Computed values

Q: What does r²SCAN give for VNiAs (space group No. 62) (+1% uniaxial strain along [100])?
A: The unit cell dimension a is 6.223 Å, the cell length b is 3.504 Å, the lattice parameter c is 7.094 Å, the theoretical density is 7.924 g cm⁻³, the mean nearest-neighbor separation is 2.361 Å and the minimum first-shell coordination distance d_min of As is 2.277 Å.